1. Ge2BiSbSe6 [R3]: DFT-LDA (remark: doubtful: it includes the strain energy of another functional's geometry) energy of mixing from GeBiSe3 and GeSbSe3 in the R-3 structure 0.027 meV/atom